First-principles data

Calculations on F_O–F_i in monoclinic ZrO2 (charge +1, spin 1/2, on the O site with 3 Zr at a mean 2.09 Å, about C1 symmetry, nucleus: Zr with 6 O at 2.05 to 2.29 Å and 2 F at 2.25 to 2.30 Å, 2.29 Å from the atom with the most spin) with DD-PBE0 on HSE06 geometries yield a quadrupole coupling eQVzz/h of ⁹¹Zr of 33.4 MHz and a net spin on the atom (in its Voronoi cell) of -0.008 electrons.

Calculations on N_O–Ti_Hf in HfZrO4 (space group No. 7) (polar orthorhombic phase, Hf and Zr in alternate (001) planes, charge 0, spin 1/2, on the O site with 2 Hf and 1 Zr at a mean 2.11 Å, about C1 symmetry, nucleus: Zr with 6 O at 2.02 to 2.27 Å and 1 N at 2.29 Å, 2.29 Å from the atom with the most spin) with HSE06 (remark: not checked against measurements; this charge is never the stable one) yield a quadrupole coupling eQVzz/h of ⁹¹Zr of -25.8 MHz and a field-gradient asymmetry η of 0.76.